Within r2SCAN+D3(BJ), Bi on the Sn site in Sn₂GeSe₆ in #164 (1 in every 8 substituted) is found to have a substitution energy of 1.14 eV. Sn₃GeAsS₂Cl in #6 was studied in rev-vdW-DF2, where its mean distance from Sn to its 3 nearest neighbours equals 2.725 Å and its mean distance from Ge to its 3 nearest neighbours equals 2.517 Å. Within LDA, TaNbC₂ in #123 (remark: doubtful: it includes the strain energy of another functional's geometry) is found to have a formation energy of -0.66 eV/atom. Within PBEsol, the TiCo (110) surface in #221 (8.3-Å-thick slab) (remark: doubtful) is found to have a mean distance to the nearest neighbour of 2.448 Å, a distance between the film's outermost nuclei of 6.347 Å and a shortest distance between two atoms of 2.348 Å. Within PBEsol, NiCoSi₄ in #166 is found to have a lattice constant a of 3.770 Å and a lattice constant c of 18.50 Å. A sheet of β-TeO2 in Pbca (1 layer) was studied in revPBE+D3(BJ), where its ionization potential equals 5.88 eV. Within PBE+D3(BJ), Mo substituting for W in NbWSe2Te2 in P3m1 (1 in 4) (remark: doubtful) is found to have a density of states within about 0.4 eV of the Fermi level of 0.459 states/eV per atom. the orthorhombic SnCd₂O₄ (010) surface (14.9-Å-thick slab) was studied in LDA, where its ionization potential equals 6.27 eV. Within PBE, the NaCl-type BiLu (001) surface (6.2-Å-thick slab) (remark: doubtful) is found to have a density of states within about 0.2 eV of the Fermi level of 0.086 states/eV per atom. A two-dimensional crystal of GaTe in #160 (4-layer stack) was studied in PBE+D3(BJ), where its hole mass (harmonic mean over directions) equals 1.031 m_e. Within PBE, the B20 MnSi (001) surface in #198 (6.7-Å-thick slab) is found to have a density of states within about 0.2 eV of the Fermi level of 0.578 states/eV per atom, a spin polarisation near the Fermi level of -40.07 % and a largest spin moment on one atom of 2.711 μB. Within MS2, a neutral Ga antisite on the In site (site 2 of 3) in Ga₄In₃As₇ in #8 (42-atom supercell, elemental reference states) (remark: doubtful: it includes the strain energy of another functional's geometry) is found to have a formation energy of -0.13 eV.